{"formula": "HfTa5W6", "sg": "Immm", "xc": "DFT-PBEsol", "remark": "without LO-TO splitting", "maximum zone-center phonon frequency (no LO-TO splitting) [cm^-1]": 192}